According to PET-OMAD-S (machine-learned potential), monoclinic Hg4Pd2Y3 in C2/m, monoclinic (remark: without LO-TO splitting) has a highest phonon wavenumber at q = 0 (without LO–TO splitting) of 167 cm-1.

At the SCAN level, tetragonal Zn3Pt4Cd in I4/mmm, tetragonal (remark: doubtful: it includes the strain energy of another functional's geometry) shows a formation energy from the elements of -0.53 eV atom⁻¹.

At the PET-OMAD-S (machine-learned potential) level, hexagonal Sc5Ge3 in P6_3/mcm, hexagonal (+2.4% uniaxial strain along [1-100], other dimensions held) shows a total energy per atom referenced to zero strain of 6.301 meV per atom and a uniaxial stress (+ tensile, − compressive) of 4.203 GPa.

According to DFT (PBEsol), hexagonal GaCoO3 in P6_3/mmc, hexagonal has an onset energy of strong light absorption (abs. coeff. 10/μm) of 1.157 eV, a reflectance (589 nm) of 26.14 %, a refractive index n (λ = 589 nm) of 2.691, an optical extinction coefficient at a wavelength of 589 nm of 0.975, a refractive index n (λ = 193 nm) of 1.175 and an optical extinction coefficient at a wavelength of 193 nm of 1.141.

According to B3LYP, tetragonal AlKSe2 in I4/mcm, tetragonal (+1.2% biaxial strain in the (001) plane) has a calculated electronic band gap of 4.29 eV.

According to MACE-MPA-0 (machine-learned potential), tetragonal SnAgAu2 in P4/mmm, tetragonal has an arithmetic mean of the Voigt and Reuss shear moduli of 12.55 GPa, a VRH Young's modulus of 35.86 GPa, an elastic stiffness coefficient c11 of 85.16 GPa, an elastic stiffness coefficient c12 of 78.59 GPa, an elastic stiffness coefficient c13 of 77.45 GPa and an elastic stiffness coefficient c33 of 128.5 GPa.

At the MACE-MPA-0 (machine-learned potential) level, monoclinic W5Ta2Al in Pm, monoclinic (remark: without LO-TO splitting) shows a highest phonon wavenumber at q = 0 (without LO–TO splitting) of 268 cm-1.

According to r2SCAN meta-GGA, monoclinic PdCoFe10 in C2/m, monoclinic (-2% uniaxial strain along [010]) has a volume of 12.0 Å³ per atom.

According to DFT (PBEsol), Na3CaYSe4 in P-43m has an ε(0) of 7.6.

At the r2SCAN meta-GGA level, orthorhombic magnesium orthovanadate (Mg3V2O8) in Cmce, orthorhombic shows a direction-averaged hole mass m_h (harmonic mean) of 3.561 m₀.

According to PBEsol+SOC, cubic CoTi in Pm-3m, cubic (-1.2% uniaxial strain along [111]) has a mean density of states in a window of roughly ±0.2 eV centred on E_F of 1.175 states/eV per atom, a maximum local spin moment of 0.681 Bohr magnetons and a largest magnitude of the atomic orbital moment μ_L of 0.025 Bohr magnetons.

At the HSE06 hybrid DFT level, orthorhombic FeIr3 in Cmcm, orthorhombic (-1% biaxial strain in the (001) plane) shows a mean density of states in a window of roughly ±0.4 eV centred on E_F of 0.483 states/eV per atom and a maximum local spin moment of 3.538 Bohr magnetons.